Calculated properties

| Formula | Space group | Theory | Volume per atom [Å³/atom] |
|---|---|---|---|
| Ni2Fe3F10 | C2/m | r²SCAN+U | 12.1 |
| AgO5Se2 | I-4, tetragonal | PBE+D3 | 19.3 |
| Fe2NbO6Sc | P1, triclinic | r²SCAN+U | 11.3 |
| RbNaIrO4 | Cm | DFT (r2SCAN) | 17.3 |
| Na4BaBi2 | R-3m | r²SCAN+rVV10 | 32.6 |
| K2O4Tc | I4/mmm, tetragonal | DFT (r2SCAN) | 14.5 |
| BeCTi | P4/nmm, tetragonal | DFT (r2SCAN) | 8.6 |
| Bi3Fe3O12Sr2 | P1, triclinic | DFT (r2SCAN) | 12.8 |